## Ni20As17Te8 (P-3m1, No. 164)
r²SCAN results
mass density: 7.44 g/cm3
decomposition energy ΔEd (compound minus competing phases): 51 meV per atom
atomisation energy per atom: 3.78 eV/atom
density of states at the Fermi energy: 0.52 per eV per atom

## Mg14ZnSn (P-6m2)
r²SCAN results
K0: 43 GPa

## La3Y5Mg4Te4Se12 (Pm), Ca on Y's site
the study of a defect (r²SCAN, along one configuration coordinate) results
room-temperature linewidth of the acceptor emission band: 0.39 eV
defect Huang-Rhys factor S: 20.8

## Hf3Ge (P42/n), (120) surface
r²SCAN results
WF: 3.76 eV

## K2PbSnBr2Cl4 (P21/c), (001) surface
r²SCAN+rVV10 results
specific surface energy: 0.24 J/m²

## BaLa3Sb3 (R3c, No. 161)
r²SCAN results
ΔHf: -1.32 eV/atom

## RbNa2Th6Mg8P8N6H (P3m1)
r²SCAN+rVV10 results
magnetic moment per atom: 0.00 μ_B/atom

## RhCu3H (P4/mmm, No. 123)
r²SCAN results
K0: 180 GPa

## CaNi8Zn4 (100) surface (I4/mmm, No. 139), spin-unpolarized
r²SCAN results
specific surface energy: 1.60 J/m²

## Ti8SnO (221) surface (C222_1, No. 20)
GGA-PBEsol results
specific surface energy: 2.04 J/m²

## Ba4Pd2HfO8 (001) surface (I-4m2, No. 119)
the study of adsorption in HSE06+D4 (starting from r²SCAN's structures) results
adsorption energy E_ads of CO calculated using HSE06 with the D4 dispersion correction: -0.88 eV

## ScGaO3 (C2/m)
HSE results
calculated lowest direct bandgap: 5.31 eV